DFT results

## BaCaY4O8 [F-43m]
DFT-LDA results
remark: doubtful: it includes the strain energy of another functional's geometry
energy of mixing from BaY2O4 and CaY2O4 in the Fd-3m structure: 10.43 meV/atom